## SiGe₇ in P4̄3m
PBEsol results
lattice parameter along the a axis: 5.649 Å

## stannous fluoride (SnF₂) in P4₁2₁2, (001) face, 6.4 Å film
PBE results
mean nearest-neighbour (NN) spacing: 2.180 Å
separation of the film's two opposite outermost atomic planes: 3.890 Å
shortest interatomic distance d_min: 2.123 Å

## alpha-cristobalite SiO2 in P41212, neutral Si vacancy, 24-atom cell
r2SCAN results
net spin magnetization integrated over the cell: 4 μ_B
highest spin moment of any atom: 0.814 μ_B

## RuCuAl₄ intermetallic in P4/mmm, (101) face, 13.4 Å film
PBEsol results
mean nearest-neighbour (NN) spacing: 2.470 Å
separation of the film's two opposite outermost atomic planes: 11.36 Å
shortest interatomic distance d_min: 2.407 Å

## TaW₆ intermetallic in C2/m
SevenNet-0 (machine-learned potential) results
ΔE_f: -0.12 eV per atom

## lithium hexafluorophosphate (LiPF₆) in R3̄, under +3% of biaxial strain in the (0001) plane (on the ordered crystal's own axes)
HSE06@PBE results
calculated widest gap in the density of states around E_F: 9.894 eV
calculated ε(lowest unoccupied) − ε(highest occupied): 9.894 eV

## CaAgGe in P-62m, In substituting for Ag, 16.7% In
r2SCAN results
lattice parameter along the a axis: 7.145 Å
c-axis length: 4.451 Å
⟨d_NN⟩ (dopant site, 12-fold coordination): 3.156 Å
volume change per atom: 1.639 %

## GaAl in R-3m, (10-10) surface, 10.0 Å film
PBEsol results
remark: doubtful
electronic density of states near the Fermi level (within about 0.2 eV): 0.393 states/eV per atom

## Ti₅SiN₈ in I4̄, Ga-on-Ti substitution (GaTi) (site 1 of 2), 1 in 10
r2SCAN results
lattice parameter along the a axis: 6.996 Å
c-axis length: 6.945 Å
⟨d_NN⟩ (dopant site, 4-fold coordination): 1.922 Å
volume change per atom: -0.055 %

## cobalt nickel silicide (CoNiSi₄) in P4/mmm, (101) face, 12.3 Å film
rVV10 results
calculated energy band gap: 0.00 eV

## aluminum indium gallium telluride (Al₂InGaTe₄) in I222
AM05 results
ΔE_f: -0.19 eV per atom

## RuCoAl₂ intermetallic in Fm3̄m, Ge-on-Al substitution (GeAl), 1 in 16
SevenNet-l3i5 (machine-learned potential) results
ΔE_sub: 0.99 eV